Calculated properties

* gas-phase dissociation HfCl3(acac) → HfCl3 + acac, acac: acetylacetonato: r2SCAN-D4//ωB97X-D3(BJ) (remark: not checked against measurements) bond cleavage energy at 0 K 5.50 eV
* SiO2 (amorphous, 4.1 surface OH per nm²), C atom (in C4H11O2Si; bonded to 2 H, C and Si) of the adsorbed product of the step O-Si(nPr)(OMe)2* + H2O → O-Si(nPr)(OH)(OMe)* + MeOH (earlier: Si(nPr)(OMe)3 binds at O-H and loses OMe as MeOH), θ = 0.69 nm⁻²: r2SCAN on r2SCAN+rVV10 geometries (remark: one small patch, and a learned potential made the glass; the surface is metastable, as it has a lower form; the product may have lower forms) ground-state partial charge on C from Bader analysis -0.63 e, Bader charge on C in the core-hole state, including the charge of the hole -1.41 e, Bader electrons gained by the adsorbate upon core-hole creation (overestimates the charge transfer) 0.08
* the aqueous cleavage of the Si-H bond of SiH(SiH3)2-H (a cluster model of silicon) by water (helped by F⁻), 3 further explicit waters, etchant at 1 mol/L, associative path: ωB97M-V/C-PCM//B3LYP-D4 (remark: this method missed its lab check) free energy of activation ΔG_act (25 °C, max. rise from reactants or any prior minimum) 112.6 kJ mol⁻¹, lg(k/s⁻¹) per bond from Eyring theory at 25 °C and c(etchant) = 1 mol/L -6.9
* layered hexagonal (held flat) GaN with Lu on 16.7% of the cation sites, clamped to the wurtzite phase's (0001) plane at 0% biaxial strain, one quasi-random Ga40Lu8N48 cell: LDA (remark: not checked against measurements) energy relative to the wurtzite film 452.6 meV per formula unit
* reduced-density amorphous InGaZnO4 (ρ = 4.75 g cm⁻³), In atom (with a share of the trapped electrons; neighbours O at 2.11, 2.15, 2.20 and 2.24 Å; nearest metal Ga at 2.88 Å; 1.74 Å from the defect) at an O vacancy (charge 0; the missing O was bonded to 2 In and 1 Ga; nearest metals Ga at 1.4 Å, In at 1.7 Å, In at 2.3 Å, Ga at 3.3 Å and Zn at 3.8 Å): LAK ΔSCF on r2SCAN geometries (remark: not checked against measurements; a learned potential made the glass) In 3d core-level shift (CLS) from the mean In binding energy in the pristine film -0.33 eV
* H–Xe pair (neutral atoms, isolated), lowest electronic state found, relative to the separated-atom limit: scalar-relativistic PBE0 (remark: not checked against measurements) interaction energy at a separation of 0.25 Å 720.6 eV, interaction energy at a separation of 0.3 Å 486.4 eV, interaction energy at a separation of 0.35 Å 339.3 eV, interaction energy at a separation of 0.4 Å 244.8 eV, interaction energy at a separation of 0.45 Å 182.3 eV, interaction energy at a separation of 0.5 Å 139.5 eV
* Si replacing Sc at the Σ11(113)[1-10] symmetric tilt GB of L1_2-Al3Sc, Γ = 1/1.11 atoms/nm²: PBEsol (remark: not checked against measurements) Rice-Wang change in cleavage work per impurity atom (negative when embrittling), impurity at its minimum-energy site on either cleaved surface -0.11 eV
* MoO2I2(a) → MoO2I(a) + I(a) on the Si-terminated (110) face of Mo3Si: r2SCAN+rVV10//rev-vdW-DF2 (remark: this method puts whole depositions too far uphill) ΔE_rxn (species adsorbed separately) 0.13 eV